Calculated properties

SevenNet-l3i5 (machine-learned potential) run on Sr2HfSnO6 (I4/m), -2% uniaxial strain along [110] finished: strain energy per atom = 4.094 meV per atom, axial stress under uniaxial loading (tensile positive) = -4.805 GPa
PET-MAD-S 1.6 (machine-learned potential) run on ordered Cd0.5Zn0.5S (P3m1), +4.5% biaxial strain in the (0001) plane, other dimensions held finished: strain energy per atom = 37.28 meV per atom, average of the two in-plane principal stresses (tension taken as positive) = 5.435 GPa
PET-OMAD-S (machine-learned potential) run on Ti2VTa2C5 (R-3m), +1.5% biaxial strain in the (0001) plane finished: strain energy per atom = 7.004 meV per atom, average of the two in-plane principal stresses (tension taken as positive) = 7.277 GPa
PBE run on BaSrZr2O6 (Imm2), +1.2% uniaxial strain along [001] finished: strain energy per atom = 1.435 meV per atom, axial stress under uniaxial loading (tensile positive) = 2.705 GPa
PBE run on ordered SnS1.75Se0.25 (R3m), +1.5% uniaxial strain along [1-100] finished: strain energy per atom = 0.987 meV per atom, axial stress under uniaxial loading (tensile positive) = 0.888 GPa
r²SCAN run on ordered In0.75Ga0.25As (R3m), +1.6% biaxial strain in the (0001) plane, other dimensions held finished: strain energy per atom = 5.965 meV per atom, average of the two in-plane principal stresses (tension taken as positive) = 2.128 GPa
GFN1-xTB (tight binding) run on CoNi3Si8 (P4/mmm), +3.38% shear strain between [110] and [001] (remark: doubtful: it relaxed to a cell whose proportions differ from the given one's by over 8%) finished: strain energy per atom = 0.853 meV per atom, shearing stress (τ) = 0.495 GPa
PBEsol run on CdZnSSe (Pmc21), +2.4% uniaxial strain along [010] finished: strain energy per atom = 2.466 meV per atom, axial stress under uniaxial loading (tensile positive) = 1.529 GPa
PBE run on CdZn2SSe2 (Cm), -0.5% uniaxial strain along [100] finished: strain energy per atom = 0.175 meV per atom, axial stress under uniaxial loading (tensile positive) = -0.399 GPa
PBEsol run on TiVCN (P4/mmm), +2% uniaxial strain along [001] (remark: doubtful) finished: strain energy per atom = 7.404 meV per atom
PBEsol run on InGaO3 (R3c), +5.4% shear strain between [1-100] and [11-20] finished: strain energy per atom = 8.358 meV per atom, shearing stress (τ) = 4.461 GPa
GFN1-xTB (tight binding) run on ordered Sn0.25Ge0.75 (P3m1), +3% shear strain between [1-100] and [0001] finished: strain energy per atom = 1.642 meV per atom, shearing stress (τ) = 0.663 GPa
PET-OMAD-S (machine-learned potential) run on YScInN3 (P3m1), -1.5% biaxial strain in the (0001) plane finished: strain energy per atom = 7.250 meV per atom, average of the two in-plane principal stresses (tension taken as positive) = -6.214 GPa
PET-MAD-S 1.6 (machine-learned potential) run on GaS, atomically thin sheet, -0.5% uniaxial strain in its plane, at right angles to a shortest lattice vector finished: strain energy per atom = 0.154 meV per atom, uniaxial stress (tension positive) = -0.434 N/m
PBE run on 10H-ZnS, +2.4% uniaxial strain along [0001], other dimensions held finished: strain energy per atom = 4.638 meV per atom, axial stress under uniaxial loading (tensile positive) = 3.024 GPa
PET-OMat-S (machine-learned potential) run on CuCo2O4 (Fd-3m), +1.6% biaxial strain in the (001) plane, other dimensions held finished: strain energy per atom = 6.111 meV per atom, average of the two in-plane principal stresses (tension taken as positive) = 6.245 GPa